{"formula": "Hg5AuCu2", "sg": "I4/mmm", "xc": "HSE06", "remark": "doubtful: the cell and its end members may not have kept one structure", "alloy formation enthalpy from the Pm-3m parent compounds Au3Cu and Hg3Cu [meV atom⁻¹]": -4.197}